DFT results

With DFT (PBEsol), we obtain for a (11$\bar{2}$0)-oriented surface of ScGaN$_2$ (space group #156) (6.8 Å thick) (remark: doubtful: it includes the strain energy of another functional's geometry) a surface energy σ of 1.52 J/m².
Calculations on a (110)-oriented surface of SnGeO$_4$ (space group #109) (6.9 Å thick) with rigid-ion Morse (force field) yield a surface energy σ of 1.96 J/m².